{"compound": "Ni3Ti2Si4 (11-20) surface", "space_group": "P-3m1", "system": "7.6 Å slab", "method": "r2SCAN", "work function [eV]": 4.5}
{"compound": "La2NiAl4Ge2", "space_group": "I4/mmm", "method": "vdW-DF3-opt1", "density of states within about 0.2 eV of the Fermi level [states/eV per atom]": 0.554}
{"compound": "HfTa5C6", "space_group": "P-3m1", "system": "neutral Ta-on-Hf antisite, 48-atom cell", "method": "HSE06", "density of states within about 0.4 eV of the Fermi level [states/eV per atom]": 0.251}
{"compound": "NbLa6O12", "space_group": "R-3", "method": "HSE06", "density of states within about 0.4 eV of the Fermi level [states/eV per atom]": 0.708}